* titanium, (11-20) film, about 7 Å thick, with aluminum in place of the outermost titanium: DFT (PBE) work function φ 4.40 eV